CoFeF6 in P-1 by r²SCAN+U => computed direct band gap 2.44 eV
In5P3Te3 in Pmm2 by r²SCAN+rVV10 => average volume per atom 29.9 Å^3/atom
Pa3USb5 in P6_3/mcm by r²SCAN+rVV10 => computed VBM–CBM gap 0.00 eV
SrLu2HfO6 in P21, no spin by r²SCAN => E_form -3.68 eV per atom
Hf3Zr2Ge3 in P6_3/mcm by r²SCAN => E_form -0.78 eV per atom
LaPtSb in P4/nmm by GGA-PBE => average volume per atom 26.1 Å^3/atom
BaMg3In in I4mm by r²SCAN => ρ 3.48 g cm⁻³, E_coh per atom 2.12 eV per atom, density of states at the Fermi energy 0.56 per eV per atom
CrGe in Pnma by r²SCAN => total magnetic moment per atom 0.00 μB per atom
FePd5H in P3 by r²SCAN => largest local moment 3.63 Bohr magnetons, volume magnetization μ0M 0.58 T, abs(P(EF)) 48 %, energy by which FM order is favored over the best competing order 45.8 meV per magnetic atom
LiMoS2 in P-1 by r²SCAN => ρ 4.50 g cm⁻³, formation energy with respect to competing phases 12 meV per atom, E_coh per atom 4.42 eV per atom
beta-Mg2P2O7 in C2/m by r²SCAN => total magnetic moment per atom 0.00 μB per atom
Ta2BSe2 in P-3m1 by GGA-PBEsol => electrical resistivity at 300 K 55.8 uOhm cm